Calculated properties

According to MACE-MPA-0 (machine-learned potential), pyrochlore V2Lu2O7 (3 GPa) (remark: without LO-TO splitting) has a highest optical phonon frequency at Γ of 660 cm^-1.

According to PET-MAD-S 1.6 (machine-learned potential), TlScGeBr6 in P312 has a formation energy from the elements of -1.41 eV per atom.

According to r²SCAN+D3(BJ), ordered PtS0.5Se1.25Te0.25 in P3m1 ((0001) in-plane biaxial strain of +1%) has a lattice parameter a of 3.760 Å, a unit-cell edge length c of 20.37 Å, a mass per unit volume of 9.099 g cm⁻³, an average nearest-neighbor distance of 2.508 Å, a shortest S–X distance (X in the first shell) of 2.453 Å and a first-shell S bond distance (max.) of 2.455 Å.

According to PET-OMat-S (machine-learned potential), Lu3C in Immm has a volume per atom of 23.1 Å³/atom.

According to GW (G0W0@HSE06), Cd3SnS2Te2 in P3m1 (at 6 GPa) has a calculated band-gap energy of 1.00 eV.

At the DFT-r2SCAN level, PbAg2SrCl6 in R-3 shows a lowest optical phonon frequency at Γ (imaginary shown as negative) of 38.33 cm^-1.

At the DFT-HSE06 level, Al3Pt in P2_1/m (remark: doubtful: the k-mesh, or the interpolation on it, may be too coarse) shows a D(E) averaged from about 0.2 eV below to about 0.2 eV above EF of 0.247 states/eV per atom.

According to DFT-PBEsol, InNaS2 in R3m has a Debye temperature from elastic constants of 289.4 K.